Computed values

compound, case, theory, remark, Arrhenius desorption activation energy of the intact molecule at 250 °C [eV], log10 of the molecular desorption rate constant in s⁻¹ at 150 °C, log10 of the molecular desorption rate constant in s⁻¹ at 250 °C, log10 of the molecular desorption rate constant in s⁻¹ at 350 °C, log10 of the molecular desorption rate constant in s⁻¹ at 450 °C
"methylated amorphous SiO2 (a model of SiOCH), with 2.8 Si-CH3 and 1.4 OH per nm²", "trichloro(propyl)silane adsorbed, 1.45 nm² cell", transition-state theory on optB88-vdW//r2SCAN+rVV10, not checked against measurements; one patch of a glass that a learned potential made; the slab may have a lower form, 0.78, 8.1, 9.9, 11.0, 11.9